Computed values

* zinc blende Zn0.67Mg0.33O doped with Al on 12.5% of cation sites, charge-compensated by cation vacancies on 6.25% of cation sites, fully relaxed Zn23Mg16Al6O48 supercell, one special quasi-random structure: r2SCAN+rVV10 effective coordination number of O 3.6, mean bond distance of O to its bonded neighbours 1.924 Å
* Pca2₁ Hf0.5Zr0.5O2 with 6.25% Y on cation sites and 3.12% H on anion sites, fully relaxed Hf15Zr15Y2O62H2 supercell, one special quasi-random structure: r2SCAN+rVV10 effective coordination number of O 3.4, mean bond distance of O to its bonded neighbours 2.140 Å, effective coordination number of H 3.0, mean bond distance of H to its bonded neighbours 2.148 Å
* rock-salt ZnO co-doped with 16.7 at.% Li and 16.7 at.% Ga (cation basis), fully relaxed Zn32Li8Ga8O48 supercell, one special quasi-random structure: r2SCAN+rVV10 effective coordination number of O 5.8, mean bond distance of O to its bonded neighbours 2.095 Å
* antipolar orthorhombic (Pbca) HfO2 with La on 6.25% of the cation sites and Ta on 6.25% of the cation sites, clamped to the polar phase's (001) plane at -2% biaxial strain, in its own lowest orientation, one quasi-random Hf28La2Ta2O64 cell: r2SCAN+rVV10 effective coordination number of O 3.3, mean bond distance of O to its bonded neighbours 2.132 Å
* nonpolar orthorhombic Pbcn Hf0.5Zr0.5O2 co-doped with 6.25% Sc on the cation sublattice and 3.12% H on the anion sublattice, fully relaxed Hf15Zr15Sc2O62H2 supercell, one special quasi-random structure: r2SCAN+rVV10 effective coordination number of O 2.9, mean bond distance of O to its bonded neighbours 2.084 Å, effective coordination number of H 3.0, mean bond distance of H to its bonded neighbours 2.184 Å
* ZrO2:(Sr,Nb) in the polar Pca2₁ phase, on 3.12% and 6.25% of cation sites respectively, fully relaxed Zr29Nb2SrO64 supercell, one special quasi-random structure: r2SCAN+rVV10 effective coordination number of O 3.3, mean bond distance of O to its bonded neighbours 2.138 Å
* Si-doped tetragonal Hf0.25Zr0.75O2 (P42/nmc) with 6.25% of the cation sites substituted, fully relaxed Zr23Hf7Si2O64 supercell, one special quasi-random structure: r2SCAN+rVV10 (remark: the tetragonal cell is distorted, and is tetragonal only on average) effective coordination number of O 3.0, mean bond distance of O to its bonded neighbours 2.076 Å
* magnesium-doped Hf0.5Zr0.5O2 in the polar Pca2_1 phase, Mg on 3.12% of cation sites with compensating V_O on 1.56% of O sites, epitaxially strained to the (001) plane of the polar phase at +3% biaxial strain, in its own lowest-energy orientation, single Zr16Hf15MgO63 SQS: r2SCAN+rVV10 effective coordination number of O 3.3, mean bond distance of O to its bonded neighbours 2.143 Å
* barium-doped Hf0.5Zr0.5O2 in the polar Pca2_1 phase, Ba on 6.25% of cation sites with compensating V_O on 3.12% of O sites, (111) film, εxx = εyy = 0%, single SQS cell (Hf15Zr15Ba2O62): r2SCAN+rVV10 effective coordination number of O 3.2, mean bond distance of O to its bonded neighbours 2.132 Å
* (Na, Ga) co-doped layered hexagonal ZnO with 4.17% Na and 4.17% Ga on the cation sites, layers held flat, fully relaxed Zn44Na2Ga2O48 supercell, one special quasi-random structure: r2SCAN+rVV10 effective coordination number of O 4.4, mean bond distance of O to its bonded neighbours 2.023 Å
* orthorhombic antipolar HfO2 (space group No. 61, Pbca) containing yttrium on 6.25% and tungsten on 3.12% of its cation sites, fully relaxed Hf29Y2WO64 supercell, one special quasi-random structure: r2SCAN+rVV10 effective coordination number of O 3.4, mean bond distance of O to its bonded neighbours 2.128 Å
* Sr-doped antipolar orthorhombic Pbca Hf0.5Zr0.5O2 with 3.12% Sr on the cation sites and 1.56% charge-compensating O vacancies on the O sites, epitaxially strained to the (111) plane of the polar phase at +2% biaxial strain, in its own lowest-energy orientation, single Zr16Hf15SrO63 SQS: r2SCAN+rVV10 effective coordination number of O 3.3, mean bond distance of O to its bonded neighbours 2.150 Å
* Ba-doped antipolar orthorhombic Pbca Hf0.25Zr0.75O2 with 3.12% Ba on the cation sites and 1.56% charge-compensating O vacancies on the O sites, fully relaxed Zr24Hf7BaO63 supercell, one special quasi-random structure: r2SCAN+rVV10 effective coordination number of O 3.3, mean bond distance of O to its bonded neighbours 2.141 Å